Computed values

rearranged bare (0001)-oriented beta-Si3N4 surface that has adsorbed 4.7 × 10¹⁴ HF molecules/cm², reaction HF(g) → HF(surface, split or whole), cell area 1.50 nm²; RPBE//r2SCAN+rVV10 (remark: not checked against measurements; a rebuilt layer, which a real surface needn't reach; its edge-sharing tetrahedra may be unusually reactive); mean differential reaction energy over the range from zero to this coverage: -3.30 eV; mean reaction energy between 2.7 nm⁻² and this coverage: -3.07 eV
4H-SiC in P63mc, F on C's site next to a vacancy of C, on the hexagonal site of C and the quasi-cubic site of C, net spin 1 μB at charge +2 and 0 μB at charge +1, in a metastable form at charge +2; DD-r2SCAN (remark: it has rearranged away from the named sites; such barriers missed their lab check, and real ones can be far lower); non-radiative electron-capture barrier by Marcus theory, starting from charge state +2: 1.57 eV; Marcus barrier height for hole trapping at the defect with charge +1: 0.03 eV